{"compound": "monoclinic arsenic selenide", "space_group": "P21/c", "system": "Sn-for-Se substitution (SnSe), on the 4e site with 2 As neighbours at a mean 2.41 Å", "method": "r²SCAN+rVV10", "r_min(Sn–As), charge state q = -1 [Å]": 2.72, "tin displacement from the lattice site in the -1 charge state [Å]": 0.23, "r_min(Sn–As), charge state q = -2 [Å]": 2.75, "tin displacement from the lattice site in the -2 charge state [Å]": 0.57}